[LAK on r2SCAN geometries] a-InGaZnO4 at a low density of 4.75 g/cm³, O atom (bonded to 2 In and 1 Ga; 3.75 Å from the defect) at interstitial H (charge +1; as a hydroxyl; nearest metals In at 2.5 Å, In at 2.5 Å, Zn at 2.6 Å, In at 2.7 Å and In at 2.7 Å) (remark: such values missed their lab check; a learned potential made the glass): quadrupole coupling C_Q of ¹⁷O = 4.41 MHz